At the PBEsol level, Cu2TlSe2O10 in #12 (under biaxial strain of +1.5% in the (001) plane) shows a longest distance from O to its first shell of neighbours of 1.878 Å.

According to PBEsol, Ta2O5 (tantalum pentoxide) in #12 (-0.8% axial strain in the [010] direction) has a longest distance from O to its first shell of neighbours of 2.068 Å and a mean transverse strain of 0.786 %.

At the PBE level, ordered Mg0.125Zn0.875O in #6 (under biaxial strain of -0.8% in the (010) plane) shows a longest distance from O to its first shell of neighbours of 2.012 Å and a strain normal to the (010) plane of 0.853 %.

According to PBEsol, ordered Ba0.5Sr0.5ZrO3 in #25 has a longest distance from O to its first shell of neighbours of 2.135 Å.

According to PBEsol, TaNb2VO10 in #38 has a longest distance from O to its first shell of neighbours of 1.998 Å.

According to PBEsol, ordered Na0.5Li0.5MoO2 in #12 (under biaxial strain of -0.8% in the (100) plane) has a longest distance from O to its first shell of neighbours of 2.387 Å and a strain normal to the (100) plane of 0.488 %.

According to PBEsol, CoMnV2O7 in #5 (+1.5% axial strain in the [010] direction) has a longest distance from O to its first shell of neighbours of 2.223 Å and a mean transverse strain of -0.447 %.

At the PBEsol level, CrMnO4 in #65 shows a longest distance from O to its first shell of neighbours of 1.891 Å.

According to PBEsol, ordered Ga1.5Al0.5O3 in #8 (under biaxial strain of -1.5% in the (010) plane) has a longest distance from O to its first shell of neighbours of 2.062 Å and a strain normal to the (010) plane of 0.882 %.

At the PBE level, goethite (HFeO2) in Pnma (remark: not the ground state) shows a longest distance from O to its first shell of neighbours of 2.005 Å.

At the PBEsol level, ScCu2InO4 in C2/m (-1.5% biaxial strain in the (001) plane) shows a longest distance from O to its first shell of neighbours of 1.808 Å and a strain normal to the (001) plane of 1.718 %.

According to PBE, ordered CaW0.5Mo0.5O4 in #5 (under biaxial strain of -0.5% in the (010) plane) has a longest distance from O to its first shell of neighbours of 1.930 Å and a strain normal to the (010) plane of 0.795 %.